Compound & Space group & Method & Result \\
\hline
AlZn$_5$Cu$_4$ & C2/m & DFT-r2SCAN & Bader volume averaged over Cu sites 14.0 Å^3; Bader volume averaged over Zn sites 14.4 Å^3; Bader volume averaged over Al sites 9.2 Å^3 \\
Sn$_4$RhNiCa$_2$ & Amm2 & DFT-r2SCAN & ρλ along the worst axis 22.7 ×10⁻¹⁶ Ω m² \\
NiSr$_2$ & C2/m & r²SCAN+rVV10 & magnetic moment per atom 0.0 μB/atom \\
Zn$_2$Ca$_2$BaSi$_2$ & R$\bar{3}$m & DFT-r2SCAN & N(E$_F$) 0.38 per eV per atom \\
Al$_8$Fe$_4$Zr & I4/mmm & DFT-r2SCAN & Bader volume averaged over Zr sites 15.3 Å^3; Bader volume averaged over Fe sites 21.3 Å^3; Bader volume averaged over Al sites 10.4 Å^3 \\
IrAlYO$_6$ & P$\bar{3}$1c & DFT-r2SCAN & electron DOS mass m$_{de}$ 3.9 m_e; effective DOS N$_c$ (T = 300 K) 2e+20 cm⁻³; energy separation to the next conduction band of the same spin 0.00 eV; hole mass 2.8 m_e; m$_{dh}$* 3.4 m_e; effective density of states for holes at T = 300 K 1.6e+20 cm⁻³ \\
KMnCl3 & Pnma & r²SCAN+U & m$_h$* (∥ b) 7.3 m_e; hole effective mass along a 8.5 m_e \\
Fe4Ge & P-1 & DFT-r2SCAN & number of electrons in occupied 3d states per Fe atom 6.8; occupied Fe 3d band center relative to the Fermi level -2.68 eV; number of electrons in occupied 4s states per Ge atom 1.5; occupied Ge 4s band center relative to the Fermi level -9.94 eV; number of electrons in occupied 4p states per Ge atom 3.3; occupied Ge 4p band center relative to the Fermi level -4.61 eV \\
Au$_6$Cu$_5$V & Immm & DFT-r2SCAN & nearest-neighbour bond length d(Cu–Au) 2.66 Å; nearest-neighbour bond length d(V–Au) 2.75 Å \\
Bi$_2$Ge$_2$S$_5$ & P$\bar{3}$m1 & r²SCAN shifted to the HSE06 gap+SOC & computed blueshift of the absorption onset from the bandgap 0.16 eV; direct-transition absorption onset at α = 10 × 10⁴ cm⁻¹ 1.38 eV; α$_{dir}$(589 nm) 42 per μm; limiting efficiency of a 0.5-micrometre-thick solar cell based on the direct absorption spectrum 18.6 % \\
Bi$_3$Sr$_6$P & P2$_1$/c & r²SCAN+rVV10 & bulk modulus B 30 GPa \\
LiMnO$_4$·3H$_2$O & P6$_3$mc & r²SCAN+rVV10 & energy separation ΔE to the next valence band 0.00 eV \\
MoTi & Cmmm & DFT-r2SCAN & N(E$_F$) 1.13 per eV per atom \\
ReK$_4$O$_4$ & C2/m & DFT-r2SCAN & O NQCC (absolute value) 2.96 MHz; O NQR frequency ν$_{NQR}$ (highest line) 0.849 MHz \\
Pr6Fe13Tl & I4/mcm & DFT-r2SCAN & local magnetic moment on Tl excluding 4f moments 0.09 Bohr magnetons \\
NiRhF6 & P312 & r²SCAN+U & spontaneous magnetization 0.38 T \\